formula; symmetry; method; calculated min. direct gap [eV]
Cs2KRbTe6; Cm; PBE0; 2.016